Compound  System  Functional  Hirshfeld charge q(Sb) [e]  Least positive Hirshfeld group charge among the methyl ligands [e]  Most positive methyl ligand charge (Hirshfeld) [e]  Total Hirshfeld charge of the N(C2H5)2 fragment [e]
gaseous SbMe2(NEt2)  name: (diethylamido)dimethylantimony  ωB97X-D3(BJ)  0.33  -0.10  -0.09  -0.15